DFT results

crystal, case, method, "thermoelectric power factor (PF) anisotropy ratio, best/worst axis, with hole doping optimized for the best axis (AMSET, T = 300 K)", "ZT_max (p-type, T = 300 K, κ_ph assumed)", deformation potential E_def of the valence band [eV], ε_∞ used in AMSET, zero-frequency dielectric constant ε(0) given to AMSET
karrooite (magnesium dititanate), "temperature: 300, carriers: holes, doping: 19", DFT-r2SCAN, 2.3, 0.86, 2.3, 4.7, 23.4